We ran r²SCAN on La4Be61Si6 [P3] and found that its energy of formation is -0.1 eV/atom.

We ran r²SCAN+U on MgFe5O9 [P21/c] and found that its energy of formation is -1.8 eV/atom.

We ran r²SCAN on Hf7Hg2H [I4/mmm] and found that its energy of formation is -0.1 eV/atom.

When Ti(CO3)2 [P-3] is calculated with r²SCAN, the energy of formation is -2.0 eV/atom.

We ran HSE06 on GaAlP2 [Pmc21] and found that its energy of formation is -0.6 eV/atom.

When RbW5ReAsTe7 [P1] is calculated with r²SCAN, the energy of formation is -0.2 eV/atom.

We ran r²SCAN on Bi2Te3O12 [P-3m1] and found that its energy of formation is -1.1 eV/atom.

When chalcopyrite AgAlS2 is calculated with r²SCAN, the energy of formation is -0.9 eV/atom.

We ran HSE06 on SrGa2O4 [P21] and found that its energy of formation is -2.3 eV/atom.

When CsBeVO4 [F-43m] is calculated with r²SCAN, the energy of formation is -2.7 eV/atom.

We ran r²SCAN on CaLa4CeNb6O24 [P-1] and found that its energy of formation is -3.4 eV/atom.

We ran rev-vdW-DF2 on ScO(NO3) [Cmme] and found that its energy of formation is -1.7 eV/atom.

We ran r²SCAN+rVV10 on YAlI6 [P-1] and found that its energy of formation is -1.2 eV/atom.

When Ba5Pb3 [P63/mcm] is calculated with r²SCAN+rVV10, the energy of formation is -0.7 eV/atom.

When ScZr2O2 [P-3m1] is calculated with r²SCAN, the energy of formation is -2.4 eV/atom.

We ran r²SCAN on HfZn [Pm-3m] and found that its energy of formation is -0.2 eV/atom.